r²SCAN+rVV10 gives Ba3Ge2Bi3O3H3 (space group C2/m) an exfoliation energy of 19.2 meV/Å², a depth of a free layer's highest filled level below the vacuum's of 1.05 eV, a net moment of a free layer of 0 μB per nm², a theoretical excess of a free layer's least direct gap over its band gap of 0.00 eV and a theoretical excess of a free layer's band gap over the crystal's of -0.03 eV.
r²SCAN gives Mg25K4 (space group I-43m) a density of 1.64 g/cm³, an energy above competing phases of 161 meV/atom, a cohesive energy of 1.43 eV/atom and a states at Fermi level of 0.46 per eV per atom.
r²SCAN gives a (01-12)-oriented surface of Nb4GaS8 (space group R3m) a surface energy of 0.4 J/m2.
HSE predicts that ordered Mg0.5Zn0.5Te (space group I-42d) has a theoretical least direct gap of 2.79 eV.
HSE gives Mg6B14O30S (space group R3) a theoretical band gap of 6.6 eV.
r²SCAN gives the (11-26) surface of AgSbO3 (space group R-3c) a surface energy of 1.0 J/m2.
r²SCAN+rVV10 gives Ti2AlSe4 (space group Pm) a barrier to sliding of 1.22 meV/Å² and a barrier to sliding, at the harder gap if there are two of 1.22 meV/Å².
r²SCAN predicts that BaMgGeO4 (space group P63) has a formation energy of -2.6 eV/atom.
r²SCAN predicts that Sc5Si4N5 (space group P4/mmm) has a volume of 13 Å³/atom.
r²SCAN gives a (101)-oriented surface of NiFeSi4 (space group P4/mmm) (slab: large) an adsorption energy of H by r2SCAN of -0.59 eV, an adsorption energy of S by r2SCAN of -1.15 eV and an adsorption energy of H less that of S by r2SCAN of 0.57 eV.
r²SCAN gives Sn2Ti3C2 (space group R-3m) a bulk modulus of 141 GPa.
r²SCAN gives Nb2In2C (space group P-3m1) a volume of 18 Å³/atom.
r²SCAN+U predicts that a (001)-oriented surface of Cu3Ge2Nb2O12 (space group C2/m) (remark: may be polar) has a surface energy of 1.3 J/m2.
r²SCAN gives SnSr4NaSe4 (space group I-4) a density of 4.34 g/cm³, an energy above competing phases of 48 meV/atom and a cohesive energy of 4.07 eV/atom.
r²SCAN gives the (111) surface of HfZr2S (space group P42/n) a surface energy of 1.5 J/m2.
HSE gives BaO (space group P4/nmm) a theoretical least direct gap of 4.91 eV. As measured, BaO (NaCl type, Fm-3m) has a smallest direct gap of 3.98 eV (single crystal, 2 K, direct gap at X point).
r²SCAN predicts that Hf4WC5 (space group P63/mmc) has a volume of 12 Å³/atom.
r²SCAN+rVV10 predicts that WYCa5O5NF6 (space group P1) has a net magnetic moment of 0.0 μB/atom.
r²SCAN gives CoMn (space group Pm-3m) a formation energy of -0.1 eV/atom.
r²SCAN predicts that a (001)-oriented surface of NiZr2Si4SbTe (space group P4/nmm) (remark: on (001), next to Te and Zr) has a barrier to splitting gaseous H2 in r2SCAN of 2.06 eV and a transition-state energy for splitting H2 in r2SCAN of 2.06 eV.
r²SCAN+D4 gives H4Si3O4 (space group I-42d) a density of 1.56 g/cm³ and an energy above competing phases of 62 meV/atom.
r²SCAN gives a H interstitial defect in GaZn4Ir8Si3 (space group P4/mmm) a binding energy of one added H atom of -0.62 eV, a volume that one added H atom takes up of 6.2 Å³ and a change of the cell's net moment with one H atom added of 0.00 μB.
r²SCAN gives ordered W0.5Mo0.5O3 (space group P-6) a volume of 15 Å³/atom.
r²SCAN predicts that Y3PON4 (space group I4/mcm) has a volume of 12 Å³/atom.
r²SCAN gives TaSi3 (space group C222) a density of 7.61 g/cm³, a cohesive energy of 5.54 eV/atom and a states at Fermi level of 0.345 per eV per atom.
r²SCAN predicts that Ni2AgO4 (space group P2/m) (remark: the magnetic order is undecided) has a largest atomic moment of 0.94 μB, a magnetisation of 0.14 T, a size of the spin polarisation at Fermi level of 98 % and a lead of parallel spins over the best other order of 4 meV per magnetic atom.
the study of doping limits (r²SCAN, against HSE06's band edges) predicts that HgSrS2 (space group R-3m) has a p-type doping limit above the valence-band top of 0.20 eV, a n-type doping limit below the conduction-band bottom of 0.27 eV and a lower doping limit of 0.20 eV.
r²SCAN+rVV10 gives AlCsTe2 (space group C2/c) a theoretical band gap of 2.5 eV.
r²SCAN+rVV10 predicts that a (010)-oriented surface of GaKOS (space group Cmcm) has an ionization energy of 6.2 eV.
r²SCAN+rVV10 gives ZrY2CaTe6 (space group C2/m) a net magnetic moment of 0.0 μB/atom.
PET-MAD corrected by r²SCAN+U, by classical dynamics predicts that MgLa2GeO6 (space group R-3) (element: O, temperature: 1200, vacancies: 2) has a log10 of O's tracer diffusion coefficient (or its upper limit) at 1200 K with 2% of its sites empty, in dynamics under a potential corrected by DFT of -6.32 cm²/s, a log ionic conductivity of O (or its upper limit) at 1200 K with 2% of its sites empty of -0.79 log₁₀ of S/cm and an activation energy of O's diffusion with 2% of its sites empty, in dynamics under a potential corrected by DFT of 0.45 eV.
r²SCAN predicts that Ni4Hf3Sb4 (space group I-42m) has a shear modulus of 72 GPa and a Young's modulus of 180 GPa.